When Au1 Hg1 S2 Tl1 (Pnma) is calculated with a learned potential, which relaxed it where DFT didn't, the V (MLIP-relaxed) is 26.46 Å^3/atom, the MLIP formation energy of the MLIP-relaxed structure is -0.076 eV per atom and the energy relative to competing phases after MLIP-only relaxation is 145 meV per atom. We ran r2SCAN+rVV10 on Ag2 Bi1 La1 Te4 (P2/m) and found that its net magnetic moment μ is 0.00 μB per atom. We ran HSE06 on zinc tungstate (ZnWO₄) (F-43m) and found that its calculated smallest direct band-gap energy Eg,dir is 6.67 eV, its D_calc is 3.36 g/cm^3 and its formation energy ΔEcp relative to the most competing phases is -31 meV per atom. Experimentally, ZnWO4 (sanmartinite, P2/c) has a density of 7.872 g/cm³ (X-ray density). When Br11 Cu2 Li4 Na3 (P-1) is calculated with r2SCAN, the D_calc is 3.56 g/cm^3, the formation energy ΔEcp relative to the most competing phases is 47 meV per atom and the cohesive energy (E_coh) is 2.92 eV per atom. When F4 Na1 Ni1 (Cmc2₁) is calculated with r2SCAN+U, the cell volume per atom is 11.9 Å^3/atom. We ran r2SCAN+rVV10 on pyroxene NaGe₂VO₆ and found that its formation energy is -2.14 eV per atom. We ran r2SCAN on H7 Mg2 Mn1 (Imm2) and found that its cell volume per atom is 7.2 Å^3/atom. We ran r2SCAN+rVV10 on ordered Rb₀.₇₅K₁.₂₅Be₂O₃ (Pm) and found that its bulk modulus K is 57 GPa. When Cr2 Li1 O4 (Pmc2₁) is calculated with r2SCAN, the D_calc is 4.39 g/cm^3, the formation energy ΔEcp relative to the most competing phases is 3 meV per atom, the cohesive energy (E_coh) is 5.18 eV per atom and the DOS(EF) is 0.16 per eV per atom. When Au5 K3 Tl1 (Imma) is calculated with PBE, the formation energy is -0.30 eV per atom. We ran r2SCAN+rVV10 on Ra1 Te2 (I4/mcm) and found that its net magnetic moment μ is 0.00 μB per atom. When ordered K₁.₂₅Na₀.₇₅S (I-42m) is calculated with DD-r2SCANH, the DD-r2SCANH minimum direct gap minus fundamental gap is 0.10 eV.